Calculated properties

Ni2AgCu5 [Pmm2], (110) surface, 10.4 Å film
functional: HSE06
density of states within about 0.2 eV of the Fermi level: 0.305 states/eV per atom

Cu3SbTe4 [Pmn21], Mo substituting for Sb, 1 in 4
functional: HSE06
remark: doubtful: it includes the strain energy of another functional's geometry
substitution energy: 1.11 eV

rhombohedral Y8Ge3SbTe4 [R-3m, rhombohedral], neutral Te-on-Ge antisite defect (Te(Ge)), 32-atom supercell
functional: LDA
density of states within about 0.4 eV of the Fermi level: 0.283 states/eV per atom

Bi2Sb2S3Te3 [Pm]
functional: PET-OMat-S+D3(BJ) (machine-learned potential)
lowest optical phonon at the zone centre (negative if imaginary): 37.95 cm⁻¹

monoclinic Ru5Rh2Al7 [P2/m, monoclinic], Si on the Al site (Si(Al)) (site 3 of 4), 1-in-14 replacement
functional: HISS
density of states within about 0.4 eV of the Fermi level: 0.250 states/eV per atom

(100) tetragonal FrLiPo surface [P4/nmm, tetragonal], 15.4 Å thick layer
functional: HLE17
theoretical band gap: 2.07 eV

PtTe, (101) slab, ca. 14 Å thick, outermost tellurium exchanged for sulfur
functional: HISS
ionization energy: 5.98 eV

Ag2PdF4, (010) slab, thickness t ≈ 9 Å (ordered-cell indices), Cl substitution at the outermost F sites
functional: PBEsol
mean distance to the nearest neighbour: 2.125 Å
height between the outermost atoms: 8.823 Å
distance from a replaced site to the nearest atom of the rest of the film: 2.274 Å

hexagonal Ti2W2AlC3 [P63mc, hexagonal], Ta on the Ti site (Ta(Ti)) (6-fold site), Ta doping level: 6.25%
functional: r2SCAN
density of states within about 0.4 eV of the Fermi level: 0.294 states/eV per atom

(11-20) rhombohedral ordered Mg0.25Hg0.25Zn0.5S surface [R3m, rhombohedral], 7.8 Å thick layer
functional: LDA
ionization energy: 6.07 eV

(11-20) hexagonal ordered Ta0.5Nb1.5CN surface [P-6m2, hexagonal], 4.5 Å thick layer
functional: mBEEF
density of states within about 0.2 eV of the Fermi level: 0.653 states/eV per atom

HfZr2SiC4 [P3m1], (11-20) surface, 5.2 Å film
functional: PBEsol
electron affinity: 3.02 eV